Simulation summary

OZn (space group No. 186) (wurtzite, uniaxial compression along [2-1-10], all other stress components relaxed) was studied in DFT-r2SCAN, where its lateral strain ε_lat parallel to [0001] at 0.8% axial shortening equals 0.2 %, its lateral strain ε_lat parallel to [0001] at 2% axial shortening equals 0.5 %, its lateral strain ε_lat parallel to [0001] at 4% axial shortening equals 1.1 %, its lateral strain ε_lat parallel to [0001] at 6% axial shortening equals 1.5 %, its lateral strain ε_lat parallel to [0001] at 8% axial shortening equals 1.9 % and its lateral strain ε_lat parallel to [0001] at 10% axial shortening equals 2.3 %.